Computed values

Pb2HfZrO6 (Fm-3m) by rSCAN → electron effective mass 0.28 m_e
ordered Hg0.2Mg0.8Te (I-4) by PBE → hole mass (harmonic mean over directions) 0.360 m_e
NbMoSe4 (P-6m2), (0001) in-plane biaxial strain of +1.5% by rev-vdW-DF2 → lattice constant a 3.427 Å, lattice constant c 12.84 Å, density 6.415 g/cm³, mean distance to the nearest neighbour 2.583 Å, shortest distance from Nb to its first shell of neighbours 2.602 Å, longest distance from Nb to its first shell of neighbours 2.602 Å
ordered Cd0.25Zn0.75O (Cm), uniaxial strain ∥ [100]: +2%, transverse dimensions constant by PET-OMAD-S+D3(BJ) (machine-learned potential) → energy relative to the unstrained cell 2.867 meV/atom, uniaxial stress, positive in tension 3.623 GPa